Calculated properties

Within r2SCAN, AgSn5 (No. 65) is found to have a permittivity at 633 nm (ε1) of -35 and a permittivity at 633 nm (ε2) of 28.

Within r2SCAN, U2Co2Al (No. 127) is found to have a permittivity at 633 nm (ε1) of -0.84 and a permittivity at 633 nm (ε2) of 33.

ZrAl8C7 (No. 166) was studied in r2SCAN, where its permittivity at 633 nm (ε1) equals 10 and its permittivity at 633 nm (ε2) equals 4.4.

Within r2SCAN, Ca2Au6Al3 (No. 167) is found to have a permittivity at 633 nm (ε1) of -9.0 and a permittivity at 633 nm (ε2) of 16.

SrLaPt (Pmmn) was studied in r2SCAN+rVV10, where its permittivity at 633 nm (ε1) equals -6.1 and its permittivity at 633 nm (ε2) equals 10.

Within r2SCAN, PaSc2Fe2 (No. 71) is found to have a permittivity at 633 nm (ε1) of 3.5 and a permittivity at 633 nm (ε2) of 34.

Within r2SCAN, Mg2Ir5SnB2 (P4/mbm) is found to have a permittivity at 633 nm (ε1) of 7.4 and a permittivity at 633 nm (ε2) of 17.

Within r2SCAN, Ti5Co4Ag (No. 123) is found to have a permittivity at 633 nm (ε1) of 7.1 and a permittivity at 633 nm (ε2) of 17.

Within r2SCAN, Ta3InB2 (P63/mmc) is found to have a permittivity at 633 nm (ε1) of 3.5 and a permittivity at 633 nm (ε2) of 22.

Ti2CoNi (No. 123) was studied in r2SCAN, where its permittivity at 633 nm (ε1) equals 7.2 and its permittivity at 633 nm (ε2) equals 12.

Within r2SCAN, YPd2Au6 (No. 12) is found to have a permittivity at 633 nm (ε1) of -4.5 and a permittivity at 633 nm (ε2) of 16.

Within r2SCAN, Ru4Ir3 (P63/m) is found to have a permittivity at 633 nm (ε1) of 3.9 and a permittivity at 633 nm (ε2) of 43.

Sc3CSe2 (No. 71) was studied in r2SCAN, where its permittivity at 633 nm (ε1) equals 11 and its permittivity at 633 nm (ε2) equals 4.5.

Within r2SCAN, Sr3In8Al3 (No. 71) is found to have a permittivity at 633 nm (ε1) of -10 and a permittivity at 633 nm (ε2) of 29.

YNiPdIn (No. 216) was studied in r2SCAN, where its permittivity at 633 nm (ε1) equals -6.3 and its permittivity at 633 nm (ε2) equals 13.

Within r2SCAN+U, YZn3Mn4O12 (No. 204) is found to have a permittivity at 633 nm (ε1) of 6.6 and a permittivity at 633 nm (ε2) of 4.6.

Sn2SbTe4 (Cmmm) was studied in r2SCAN+rVV10, where its permittivity at 633 nm (ε1) equals 11 and its permittivity at 633 nm (ε2) equals 36.

Within r2SCAN, Ni3AuAl2 (No. 123) is found to have a permittivity at 633 nm (ε1) of -6.4 and a permittivity at 633 nm (ε2) of 14.

Within r2SCAN, PtHg4 (No. 229) is found to have a permittivity at 633 nm (ε1) of -10 and a permittivity at 633 nm (ε2) of 25.

Within r2SCAN, SrIr3Si2 (Imma) is found to have a permittivity at 633 nm (ε1) of -0.55 and a permittivity at 633 nm (ε2) of 11.

Zr2AlSi (No. 59) was studied in r2SCAN, where its permittivity at 633 nm (ε1) equals 6.2 and its permittivity at 633 nm (ε2) equals 18.

CaPdBi (No. 62) was studied in r2SCAN, where its permittivity at 633 nm (ε1) equals 6.7 and its permittivity at 633 nm (ε2) equals 9.2.

Within r2SCAN, LaYAg3 (No. 63) is found to have a permittivity at 633 nm (ε1) of -8.0 and a permittivity at 633 nm (ε2) of 11.

CaLa2Te3 (P-3m1) was studied in r2SCAN+rVV10, where its permittivity at 633 nm (ε1) equals 2.1 and its permittivity at 633 nm (ε2) equals 3.6.